Calculations on Ru(C2H5)(CO) adsorbed on Ru(10-11) with RPBE//rev-vdW-DF2 (remark: the same calculation in rev-vdW-DF2 missed its lab check) yield a formation energy (against Ru(s), CH4(g), H2O(g) and H2(g)) of 3.27 eV.

With RPBE//rev-vdW-DF2, we obtain for MoHO<sub>2</sub>Br* on Mo(110) (remark: the same calculation in rev-vdW-DF2 missed its lab check; some starts fell apart, so it may be short-lived) a formation energy (against Mo(s), HBr(g), H2O(g) and H2(g)) of -2.96 eV.

Calculations on substitutional F at the O site in low-density amorphous InGaZnO<sub>4</sub> (ρ = 5.24 g/cm³) (O position with first-shell Ga at 1.81, 1.86 Å and Zn at 2.00 Å in the undefected host, E<sub>F</sub> at the CB minimum, (1/2)F<sub>2</sub> and (1/2)O<sub>2</sub> as energy references) with DFT (r2SCAN) (remark: a learned potential made the glass; not checked against measurements; one site in one model) yield a formation energy (charge +1) of -1.22 eV and a formation energy (charge -1) of 0.43 eV.